Compound, Symmetry, Case, Method, RI at 589 nm (incl. excitons), experiment
monoclinic CaGe₂O₅, -, under biaxial strain of +2% in the (001) plane, HSE06+BSE, 1.914, -
β-NaFeO2-type MgSiN₂, -, [100] axis strained uniaxially by +2.4%, HSE06+BSE, 2.149, -
GaN, "Cmc2₁, orthorhombic", -, HSE06+BSE, 2.415, "GaN (wurtzite, P63mc): refractive index = 2.33 (visible range)"
CdB2O4, Cccm, "+1.6% uniaxial strain along [100], other dimensions held", HSE06+BSE, 1.882, -
Mg2BeS3, Cc, +1.5% shear strain between [010] and [001], HSE06+BSE, 2.361, -
AlGaBaSe₄, "P4/nbm, tetragonal", under biaxial strain of -1.5% in the (001) plane, HSE06+BSE, 2.623, -
hexagonal BaBr₂, -, [1-100] axis strained uniaxially by +3%, G0W0+BSE, 1.961, "unstrained BaBr2 (Pnma): refractive index = 1.75 (at 589 nm, 298 K)"
Sc2GaN3, Immm, on the lattice of Sc2AlN3, HSE06+BSE, 3.118, -
trirutile Ta₂ZnO₆, -, [001] axis strained uniaxially by +3%, HSE06+BSE, 2.384, -
ordered Ca₀.₇₅Sr₀.₂₅O, "Cmmm, orthorhombic", -, HSE06+BSE, 1.988, -
InAl3N4, Pm, -, HSE06+BSE, 2.334, -
rock-salt SrO, "Fm-3m, cubic", [111] axis strained uniaxially by -2.4%, HSE06+BSE, 2.078, "unstrained SrO (rock-salt, Fm-3m): refractive index = 1.87 (at 589 nm)"
InNaS₂, "P3m1, trigonal", -, HSE06+BSE, 2.608, -
Ca₂SeH₂, "I4/mmm, tetragonal", -, HSE06+BSE, 2.591, -
ordered Mg₀.₇₅Zn₀.₂₅O, "P-43m, cubic", -, HSE06+BSE, 1.833, -
ordered Mg₀.₅Zn₀.₅O, "C222, orthorhombic", at the lattice parameters of CdZnO₂, HSE06+BSE, 2.116, -
Cd₂Rb₂F₄BrCl, "I4mm, tetragonal", -, HSE06+BSE, 1.725, -
LaBiAl2O6, Imm2, +1.5% uniaxial strain along [100], HSE06+BSE, 2.337, -
ordered SrBr₀.₇₅Cl₁.₂₅, "Pm, monoclinic", -, HSE06+BSE, 1.861, -
2H-SiC, "P6₃mc, hexagonal", "+4.5% shear, axes [1-100] and [0001]", HSE06+BSE, 2.701, "unstrained SiC (2H, P63mc): refractive index = 2.6686 (at 500 nm)"
double perovskite La₂MgGeO₆, -, 20 GPa, G0W0+BSE, 2.088, -
Ca₂SrBaO₂S₂, "P3m1, trigonal", -, HSE06+BSE, 2.145, -
CaRb₂Cl₂I₂, "I4/mmm, tetragonal", under biaxial strain of +2% in the (001) plane, HSE06+BSE, 1.912, -
AlGaO₃, "R3m, rhombohedral", 1.5 GPa, HSE06+BSE, 1.920, -